At the DFT (PBEsol) level, the band of the O-H stretch of OH bonded to Si (one mode per cell) at the reacting site after the step O-HfCl3* + glycol → O-HfCl2(OCH2CH2OH)* + HCl (earlier: HfCl4 binds at O-H and loses Cl as HCl) on SiO2(101) (α-cristobalite, 4.9 single silanols/nm²) (in-plane cell area of 1.6 nm²) (remark: another conformer than in r2SCAN+rVV10; the product may have lower forms) shows an average length of the bonds undergoing the stretching vibration of 0.977 Å.